formula; case; method; remark; principal ⁷³Ge hyperfine value (smallest in size) [MHz]; principal ⁷³Ge hyperfine value (middle in size) [MHz]; principal ⁷³Ge hyperfine value (largest in size) [MHz]
germanium; Pt at a substitutional site (PtGe), at the measured lattice, charge +1, spin 1/2, about C3v symmetry, nucleus: Ge with 4 Ge at 2.45 to 2.46 Å, 6.21 Å from the atom with the most spin, mean of 3 alike; DFT-HSE06; "sensitive to the k-mesh; the isotropic part lacks core polarization"; -8.78; -8.98; -11.6